Calculated properties

rutile GeO2 in P42/mnm, temperature: 300, grain: 20
functional: Boltzmann equation in PET-MAD, on a structure that the potential relaxed and DFT didn't
mean lattice thermal conductivity in grains of 20 nm at 300 K by the Boltzmann equation in a learned potential: 14.22 W/(m K)

tetragonal Ag1 Al1 As4 Ge2 in I-4, No. 82
functional: DD-r²SCANH with spin-orbit coupling
calculated band gap: 0.41 eV

NbS2 in C2/m
functional: r²SCAN+rVV10
plasma frequency along a: 1.50 eV
plasma frequency along b: 3.35 eV
plasma frequency along c: 1.89 eV
highest plasma frequency of any direction: 3.35 eV

cubic O4 Rb4 Sn1 in P-43n, No. 218
functional: r2SCAN meta-GGA
energy of formation: -1.60 eV/atom